Formula; Symmetry; Case; Functional; Remark; Defect formation energy [eV]
tetragonal BaMgCuAs2; I-4m2, #119; Vac_Ba^{0} defect, 25-atom simulation cell, with respect to the elemental phases; LDA; doubtful: it includes the strain energy of another functional's geometry; 4.8
tetragonal Mg2HfZrRh4; P4/mmm, #123; Vac_Mg^{0} defect (site 1 of 2), 32-atom simulation cell, with respect to the elemental phases; r2SCAN; -; 2.6
triclinic Hf2Ta2C3; P-1, #2; C_i^{0} defect, 35-atom simulation cell, with respect to the elemental phases; r2SCAN; -; -1.2
YMnRuC2; I-4m2; neutral Ru vacancy, 25-atom cell, from the pure elements; PBEsol; -; 1.6
Ti2V11; R-3m; neutral Ti vacancy, 52-atom cell, V-rich; r²SCAN+rVV10; -; 4.2
TaMoS4; R3m; neutral S vacancy (site 2 of 4), 24-atom cell, from the pure elements; HSE06+D3(BJ); doubtful: it includes the strain energy of another functional's geometry; 3.3
tetragonal Sc2ZrAl5; I4/mmm, #139; Vac_Zr^{0} defect, 32-atom simulation cell, with respect to the elemental phases; r²SCAN+SOC; doubtful: it includes the strain energy of another functional's geometry; 3.0
rhombohedral Ta6Ru7; R-3m, #166; Vac_Ta^{0} defect (16-fold site), tantalum-rich, 52 atoms/cell; SCAN+rVV10; doubtful: it includes the strain energy of another functional's geometry; 2.7
monoclinic SnGe3SeTe3; Cm, #8; Te_Se^{0} defect, 48-atom simulation cell, with respect to the elemental phases; PBEsol; -; 0.3
YNi2B2C; I4/mmm; neutral C vacancy, 30-atom cell, from the pure elements; SevenNet-l3i5 (machine-learned potential); -; 1.0
triclinic Cd3Zn3S4Se2; P1, #1; Vac_Cd^{0} defect (next to 2 S and 2 Se), 36-atom simulation cell, with respect to the elemental phases; r²SCAN+rVV10; doubtful: it includes the strain energy of another functional's geometry; 4.0
tetragonal Ta2Nb5Pd; I4/mmm, #139; Nb_Pd^{0} defect, 32-atom simulation cell, with respect to the elemental phases; r2SCAN; -; 0.5